Relaxed structures from a DFT study of Zn on Ga's site at the perfect screw dislocation in GaAs (F-43m)

They can include metastable forms and reference structures, such as a clean host or a free molecule. Learned potentials proposed many of the starting structures, and made any amorphous part.

The defect in the dipole's cell (As288Ga287Zn), relaxed in r2SCAN:
576
Lattice="21.2493 -19.6576 2.0034 20.655 19.6576 -2.0062 0 0 16.0337" pbc="T T T"
Ga 30.107 10.233 -0.971
As 27.776 9.467 -0.756
Ga 13.837 6.892 -0.676
As 13.841 9.344 -0.745
As 25.468 6.18 -0.565
Ga 16.154 10.179 -0.598
Ga 23.124 10.259 -0.57
As 16.151 12.632 -0.56
Ga 25.429 13.558 -0.594
As 18.511 6.122 -0.506
Ga 20.822 6.962 -0.488
As 20.811 9.418 -0.531
As 23.114 12.717 -0.509
Ga 18.458 13.473 -0.475
Ga 18.541 3.67 -0.36
As 18.438 15.927 -0.325
Ga 20.735 16.781 -0.297
Ga 40.723 0.397 0.028
As 20.66 19.231 -0.028
Ga 5.786 0.486 0.111
Ga 30.008 0.538 0.341
Ga 14.12 -2.954 0.383
As 5.686 2.926 0.385
Ga 35.975 3.602 0.438
Ga 28.007 -2.837 0.494
As 33.671 2.726 0.613
Ga 8.001 3.702 0.619
As 11.851 -3.881 0.693
As 8.008 6.168 0.732
As 30.403 -6.94 0.833
Ga 11.81 -6.297 0.774
Ga 31.289 6.954 0.908
As 10.335 9.409 0.978
As 31.291 9.413 0.984
As 9.459 -6.968 1.119
Ga 10.327 6.95 1.061
Ga 32.715 -6.123 1.187
As 28.942 6.254 1.215
Ga 12.664 10.189 1.21
As 32.664 -3.67 1.308
As 12.725 2.786 1.33
Ga 28.957 3.831 1.29
Ga 26.617 10.28 1.292
As 15.017 6.09 1.373
Ga 24.306 6.995 1.448
As 17.323 9.377 1.424
As 24.297 9.453 1.418
As 26.615 12.742 1.362
Ga 14.971 13.455 1.428
Ga 7.039 -2.766 1.527
Ga 15.029 3.633 1.521
As 21.993 6.154 1.523
Ga 17.331 6.922 1.475
Ga 19.635 10.216 1.474
As 19.624 12.671 1.524
Ga 21.932 13.513 1.52
As 4.738 -3.639 1.584
Ga 34.99 -2.952 1.575
As 26.668 2.904 1.577
As 10.709 -0.566 1.66
As 19.713 2.85 1.68
Ga 22.017 3.697 1.666
As 21.898 15.966 1.68
As 34.871 -0.499 1.926
Ga 12.943 0.371 1.918
Ga 26.62 0.433 1.899
As 17.503 -0.452 2.023
As 24.347 -0.398 1.981
Ga 2.28 0.439 2.004
Ga 19.798 0.402 1.97
Ga 37.194 0.361 2.013
As 6.955 -0.33 2.095
As 20.004 -16.809 2.297
Ga 22.305 -15.954 2.309
As 22.195 -3.691 2.284
Ga 17.569 -2.904 2.275
Ga 24.5 -2.842 2.319
As 22.281 -13.5 2.446
As 19.92 -6.988 2.442
Ga 22.23 -6.145 2.444
As 15.268 -3.75 2.404
As 37.164 2.808 2.394
Ga 4.532 3.735 2.407
Ga 17.622 -12.747 2.495
Ga 24.592 -12.661 2.517
As 17.618 -10.286 2.546
As 24.589 -10.204 2.545
Ga 19.931 -9.445 2.494
Ga 15.278 -6.205 2.541
As 15.308 -13.588 2.596
As 26.905 -6.906 2.596
As 29.274 -3.605 2.562
Ga 10.609 -2.912 2.613
Ga 26.901 -9.356 2.676
As 9.173 3.016 2.721
Ga 12.966 -9.477 2.762
As 12.968 -7.026 2.775
Ga 29.223 -6.054 2.761
Ga 32.481 3.637 2.753
As 32.479 6.104 2.84
Ga 30.062 0.613 2.956
Ga 30.112 10.248 3.04
Ga 9.073 0.611 3.066
As 11.521 6.112 3.133
As 33.911 -7.023 3.199
Ga 8.288 -6.099 3.188
Ga 11.521 3.646 3.229
As 30.128 3.024 3.253
Ga 13.84 6.921 3.335
Ga 27.785 7.009 3.276
As 13.83 9.38 3.265
As 27.784 9.465 3.269
As 8.312 -3.627 3.361
Zn 31.557 -2.906 3.364
As 25.47 6.186 3.446
Ga 16.149 10.192 3.411
Ga 23.122 10.251 3.439
As 16.141 12.647 3.446
Ga 25.425 13.549 3.406
As 18.504 6.111 3.501
Ga 20.817 6.955 3.517
As 20.808 9.411 3.475
As 23.113 12.707 3.497
Ga 18.451 13.483 3.536
As 36.21 -3.751 3.566
Ga 3.542 -2.833 3.647
As 16.218 2.81 3.584
Ga 18.529 3.655 3.649
Ga 25.496 3.729 3.565
Ga 38.508 -2.911 3.694
As 23.19 2.886 3.687
As 18.423 15.938 3.685
Ga 20.722 16.789 3.716
As 27.918 -0.333 3.877
As 38.45 -0.457 3.951
As 3.384 -0.393 3.991
As 20.963 -0.423 3.997
Ga 16.263 0.371 3.967
Ga 23.244 0.435 3.968
Ga 40.74 0.399 4.002
As 20.634 19.239 3.995
As 13.935 -0.481 4.069
Ga 5.651 0.442 4.075
Ga 33.864 0.364 4.079
As 23.479 -16.77 4.289
Ga 18.818 -16.004 4.332
As 18.737 -3.725 4.293
Ga 21.038 -2.874 4.262
Ga 18.76 -6.18 4.441
As 25.694 -3.635 4.384
Ga 14.076 -2.926 4.39
Ga 28.008 -2.781 4.407
As 31.661 -0.593 4.355
As 5.708 2.911 4.395
As 18.799 -13.545 4.478
As 25.762 -13.469 4.528
Ga 21.11 -12.699 4.459
As 21.103 -10.241 4.5
Ga 23.418 -9.398 4.534
As 16.452 -7.02 4.53
As 23.41 -6.94 4.472
Ga 35.983 3.636 4.462
Ga 14.146 -12.762 4.646
Ga 16.456 -9.476 4.567
Ga 25.726 -6.094 4.556
Ga 28.075 -12.644 4.698
As 14.146 -10.309 4.715
As 28.079 -10.192 4.701
As 11.742 -3.661 4.679
As 33.686 2.789 4.655
Ga 7.995 3.838 4.679
As 30.419 -6.942 4.829
Ga 11.758 -6.147 4.775
As 7.986 6.26 4.755
Ga 30.403 -9.394 4.926
Ga 31.286 6.938 4.909
As 10.338 9.422 4.985
As 31.288 9.401 4.987
As 9.45 -6.945 5.136
Ga 10.331 6.965 5.066
Ga 32.775 -6.26 5.211
As 28.964 6.164 5.24
As 32.817 -3.861 5.256
Ga 12.668 10.184 5.255
Ga 26.605 10.288 5.297
As 12.718 2.736 5.367
Ga 28.965 3.697 5.356
As 15.012 6.072 5.376
As 17.323 9.373 5.426
As 24.293 9.447 5.428
As 26.599 12.741 5.373
Ga 7.058 -2.809 5.5
Ga 15.026 3.608 5.536
As 21.988 6.154 5.53
Ga 17.327 6.915 5.482
Ga 24.3 6.989 5.458
Ga 19.637 10.214 5.479
As 19.629 12.672 5.527
Ga 14.98 13.445 5.454
Ga 21.94 13.517 5.525
As 4.745 -3.655 5.583
Ga 35.062 -2.974 5.605
As 26.648 2.92 5.588
Ga 9.037 0.559 5.673
As 19.712 2.849 5.685
Ga 22.017 3.7 5.669
As 21.911 15.974 5.679
As 35.138 -0.514 5.94
Ga 19.781 0.399 5.947
Ga 26.753 0.475 5.86
As 17.498 -0.461 5.97
As 6.83 -0.387 6.025
As 24.443 -0.38 5.986
Ga 2.272 0.439 6.05
Ga 37.372 0.372 6.022
Ga 12.848 0.331 6.133
As 20.005 -16.81 6.299
Ga 22.306 -15.96 6.311
As 22.211 -3.68 6.301
Ga 17.559 -2.909 6.269
Ga 24.517 -2.825 6.336
As 15.26 -3.759 6.385
As 37.195 2.81 6.394
Ga 4.528 3.733 6.388
As 22.286 -13.503 6.452
Ga 17.63 -12.732 6.507
Ga 24.596 -12.659 6.526
Ga 19.937 -9.436 6.505
As 19.928 -6.979 6.456
Ga 15.275 -6.214 6.536
Ga 22.24 -6.136 6.456
As 15.319 -13.564 6.617
As 17.624 -10.274 6.56
As 24.59 -10.204 6.553
As 26.905 -6.92 6.599
As 29.239 -3.642 6.566
Ga 12.961 -9.482 6.736
Ga 26.909 -9.377 6.677
As 12.958 -7.026 6.722
As 9.167 2.873 6.653
Ga 29.229 -6.097 6.764
Ga 10.607 -3.013 6.825
Ga 32.441 3.64 6.786
As 31.652 -0.585 6.915
As 32.461 6.107 6.856
Ga 30.107 10.233 7.046
Ga 31.594 -3.02 7.144
As 10.693 -0.588 7.082
As 11.506 6.105 7.135
Ga 8.267 -6.106 7.209
Ga 11.476 3.644 7.203
As 33.918 -7.029 7.27
As 30.13 2.87 7.34
Ga 13.839 6.887 7.341
Ga 27.776 7.019 7.252
As 13.845 9.337 7.271
As 27.776 9.467 7.262
As 8.269 -3.649 7.401
Ga 16.157 10.175 7.42
Ga 23.125 10.258 7.447
Ga 25.429 13.558 7.422
As 18.512 6.122 7.51
As 25.469 6.179 7.452
Ga 20.823 6.962 7.528
As 20.811 9.418 7.485
As 16.157 12.629 7.456
As 23.115 12.716 7.508
Ga 18.463 13.472 7.543
As 36.226 -3.761 7.612
Ga 3.558 -2.825 7.647
As 16.242 2.815 7.599
Ga 25.489 3.722 7.602
Ga 38.517 -2.911 7.723
As 23.181 2.887 7.693
Ga 18.541 3.669 7.656
As 18.445 15.927 7.694
Ga 20.74 16.782 7.721
Ga 33.804 0.322 7.86
Ga 23.233 0.434 7.942
As 38.45 -0.462 8.023
As 3.484 -0.381 8.003
As 20.935 -0.419 7.99
As 27.792 -0.389 7.965
Ga 16.426 0.38 7.971
Ga 40.728 0.4 8.044
As 20.662 19.232 7.988
As 14.185 -0.503 8.056
Ga 5.786 0.485 8.128
As 23.472 -16.767 8.301
Ga 18.835 -15.99 8.341
As 18.722 -3.719 8.298
Ga 21.025 -2.869 8.266
Ga 30.004 0.552 8.328
Ga 18.751 -6.175 8.449
As 25.706 -3.653 8.396
Ga 14.119 -2.954 8.399
As 5.686 2.925 8.401
As 18.81 -13.537 8.485
As 25.764 -13.468 8.539
Ga 21.118 -12.695 8.465
As 21.109 -10.239 8.507
Ga 23.422 -9.399 8.543
As 16.439 -7.013 8.54
As 23.414 -6.944 8.482
Ga 28.028 -2.814 8.471
Ga 35.979 3.606 8.453
Ga 16.446 -9.471 8.577
Ga 25.73 -6.107 8.566
As 33.674 2.733 8.628
Ga 8.001 3.701 8.636
Ga 14.132 -12.747 8.658
Ga 28.07 -12.625 8.741
As 14.125 -10.283 8.725
As 28.078 -10.175 8.727
As 11.85 -3.881 8.71
As 8.007 6.166 8.748
As 30.407 -6.939 8.845
Ga 11.809 -6.297 8.791
Ga 30.412 -9.401 8.942
Ga 31.29 6.954 8.925
As 10.335 9.405 8.995
As 31.291 9.413 9.002
As 9.458 -6.968 9.136
Ga 10.328 6.945 9.078
Ga 32.718 -6.142 9.214
As 28.943 6.253 9.235
Ga 12.668 10.173 9.226
As 32.7 -3.659 9.309
As 12.725 2.785 9.346
Ga 28.96 3.83 9.314
Ga 26.617 10.279 9.309
As 15.018 6.087 9.39
As 17.326 9.374 9.441
As 24.297 9.452 9.435
As 26.615 12.742 9.379
Ga 14.982 13.446 9.446
Ga 7.039 -2.766 9.543
Ga 15.029 3.631 9.537
As 21.993 6.153 9.54
Ga 17.332 6.919 9.492
Ga 24.306 6.995 9.465
Ga 19.637 10.214 9.491
As 19.627 12.669 9.542
Ga 21.935 13.512 9.537
As 4.739 -3.639 9.6
Ga 35.033 -2.931 9.602
As 26.669 2.903 9.596
As 10.709 -0.566 9.677
As 19.713 2.85 9.697
Ga 22.017 3.697 9.683
As 21.902 15.966 9.697
As 34.889 -0.484 9.929
Ga 12.943 0.371 9.934
Ga 26.615 0.432 9.919
As 17.503 -0.452 10.04
As 24.345 -0.397 9.999
Ga 2.282 0.439 10.021
Ga 19.797 0.402 9.987
Ga 37.213 0.369 10.026
As 6.955 -0.33 10.112
As 20.007 -16.806 10.313
Ga 22.308 -15.952 10.326
As 22.2 -3.689 10.301
Ga 17.567 -2.904 10.291
Ga 24.505 -2.839 10.338
As 15.267 -3.75 10.42
As 37.168 2.812 10.409
Ga 4.532 3.734 10.423
As 22.284 -13.497 10.463
Ga 17.625 -12.744 10.512
Ga 24.595 -12.658 10.534
Ga 19.933 -9.444 10.51
As 19.922 -6.986 10.459
Ga 22.233 -6.143 10.461
As 15.31 -13.585 10.613
As 17.619 -10.285 10.563
As 24.594 -10.199 10.563
As 26.914 -6.899 10.617
Ga 15.278 -6.205 10.558
As 29.27 -3.622 10.619
Ga 10.609 -2.913 10.63
Ga 26.908 -9.354 10.693
As 9.173 3.015 10.738
Ga 12.966 -9.477 10.779
As 12.967 -7.026 10.792
Ga 29.248 -6.091 10.794
Ga 32.481 3.633 10.764
Ga 30.033 0.603 10.924
As 32.477 6.101 10.857
Ga 9.072 0.611 11.083
Ga 30.112 10.248 11.058
As 33.921 -7.035 11.213
Ga 8.288 -6.099 11.205
Ga 11.521 3.643 11.246
As 11.521 6.11 11.151
As 30.132 3.009 11.275
Ga 27.785 7.008 11.294
As 13.832 9.374 11.281
As 27.783 9.465 11.286
As 8.312 -3.628 11.378
Ga 31.573 -2.913 11.372
Ga 13.841 6.916 11.351
Ga 16.152 10.187 11.427
Ga 25.426 13.549 11.423
As 18.504 6.11 11.519
As 25.47 6.184 11.463
Ga 20.817 6.954 11.535
As 20.809 9.41 11.493
Ga 23.122 10.251 11.456
As 16.145 12.642 11.464
As 23.113 12.707 11.514
As 36.223 -3.757 11.587
As 16.218 2.809 11.601
Ga 25.496 3.728 11.585
Ga 18.455 13.48 11.552
Ga 38.522 -2.909 11.714
Ga 3.544 -2.833 11.664
As 23.19 2.886 11.705
Ga 18.529 3.654 11.666
As 18.428 15.936 11.704
Ga 20.726 16.789 11.733
As 27.915 -0.336 11.9
As 38.454 -0.457 11.968
As 3.385 -0.394 12.009
As 20.963 -0.423 12.014
Ga 16.263 0.371 11.985
Ga 23.243 0.436 11.988
Ga 40.744 0.399 12.02
As 20.633 19.238 12.014
As 13.934 -0.481 12.086
Ga 5.651 0.442 12.092
Ga 33.898 0.361 12.082
As 23.48 -16.77 12.306
Ga 18.823 -16.001 12.348
As 18.735 -3.726 12.308
Ga 21.035 -2.874 12.276
As 31.664 -0.571 12.341
As 25.696 -3.636 12.402
Ga 14.075 -2.926 12.407
As 5.707 2.91 12.412
As 18.8 -13.543 12.495
As 25.761 -13.47 12.545
Ga 21.112 -12.698 12.476
As 21.105 -10.24 12.516
As 16.451 -7.021 12.547
As 23.412 -6.939 12.489
Ga 18.759 -6.181 12.457
Ga 28.007 -2.775 12.472
Ga 35.982 3.628 12.478
Ga 16.456 -9.477 12.584
Ga 23.419 -9.397 12.551
Ga 25.729 -6.095 12.579
Ga 14.145 -12.764 12.663
Ga 28.074 -12.648 12.715
As 14.145 -10.311 12.732
As 28.076 -10.197 12.72
As 11.742 -3.661 12.696
As 33.679 2.78 12.669
Ga 7.995 3.837 12.696
Ga 11.758 -6.147 12.792
As 7.985 6.258 12.772
Ga 30.402 -9.416 12.95
As 30.412 -6.964 12.863
Ga 31.284 6.936 12.927
As 10.337 9.415 13.007
As 31.288 9.399 13.004
Ga 10.331 6.96 13.085
As 9.449 -6.945 13.153
Ga 32.768 -6.298 13.214
As 32.804 -3.885 13.286
As 28.963 6.16 13.257
Ga 12.666 10.182 13.266
Ga 26.604 10.289 13.314
As 12.718 2.736 13.385
Ga 28.965 3.691 13.377
As 15.011 6.073 13.395
As 17.323 9.373 13.445
As 24.293 9.448 13.445
As 26.599 12.742 13.39
Ga 7.059 -2.808 13.517
As 21.988 6.154 13.548
Ga 17.327 6.914 13.499
Ga 24.299 6.99 13.475
Ga 19.637 10.214 13.496
As 19.629 12.671 13.545
Ga 14.978 13.444 13.467
Ga 21.94 13.517 13.542
As 4.746 -3.654 13.6
Ga 35.074 -2.965 13.61
As 26.647 2.916 13.606
Ga 15.026 3.609 13.554
Ga 9.037 0.559 13.69
As 19.712 2.849 13.702
Ga 22.016 3.7 13.686
As 21.912 15.974 13.697
Ga 26.757 0.474 13.894
As 17.498 -0.461 13.987
As 35.136 -0.514 13.961
As 6.83 -0.387 14.042
As 24.445 -0.381 14.004
Ga 19.781 0.399 13.964
Ga 37.375 0.369 14.04
Ga 2.272 0.438 14.067
Ga 12.848 0.331 14.15
As 20.006 -16.81 14.316
Ga 22.306 -15.96 14.329
As 22.204 -3.681 14.313
Ga 17.559 -2.91 14.286
As 15.26 -3.76 14.401
Ga 24.508 -2.827 14.352
As 37.193 2.806 14.412
Ga 4.527 3.732 14.406
As 22.285 -13.504 14.469
Ga 17.628 -12.736 14.524
Ga 24.596 -12.661 14.543
Ga 19.935 -9.439 14.522
As 19.925 -6.981 14.472
Ga 22.237 -6.138 14.472
As 15.316 -13.57 14.633
As 17.622 -10.278 14.576
As 24.588 -10.206 14.57
As 26.901 -6.924 14.62
Ga 15.275 -6.215 14.552
As 29.226 -3.645 14.606
Ga 26.907 -9.38 14.697
As 12.958 -7.027 14.739
As 9.168 2.873 14.67
Ga 12.96 -9.483 14.753
Ga 29.223 -6.102 14.796
Ga 10.607 -3.013 14.843
Ga 32.433 3.635 14.81
As 31.647 -0.608 14.937
As 32.46 6.102 14.872
As 10.693 -0.587 15.1
Ga 8.267 -6.106 15.226
Ga 31.585 -3.041 15.194
Ga 11.476 3.644 15.221
As 11.506 6.105 15.154
As 33.912 -7.03 15.283
Ga 27.776 7.02 15.267
As 8.27 -3.649 15.419
As 30.127 2.854 15.357
As 36.216 -3.764 15.625
As 16.241 2.816 15.617
Ga 25.488 3.723 15.618
Ga 38.51 -2.913 15.735
Ga 3.559 -2.825 15.665
As 23.18 2.886 15.71
Ga 33.797 0.31 15.891
As 38.443 -0.466 16.044
As 3.484 -0.381 16.021
As 20.936 -0.419 16.007
As 27.797 -0.405 15.988
Ga 16.426 0.38 15.988
Ga 23.234 0.433 15.96
As 14.185 -0.503 16.073
As 23.471 -16.768 16.318
As 18.721 -3.72 16.314
Ga 21.023 -2.87 16.282
Ga 18.833 -15.993 16.358
As 25.687 -3.657 16.403
As 18.807 -13.54 16.502
Ga 21.115 -12.698 16.482
As 21.105 -10.243 16.524
As 23.406 -6.949 16.498
Ga 18.75 -6.177 16.465
As 25.762 -13.47 16.556
Ga 16.445 -9.473 16.594
Ga 23.417 -9.403 16.56
As 16.438 -7.014 16.557
Ga 25.719 -6.109 16.585
Ga 14.13 -12.751 16.676
As 14.124 -10.286 16.741
As 28.075 -10.179 16.745
Ga 28.069 -12.626 16.758
Ga 30.407 -9.398 16.961
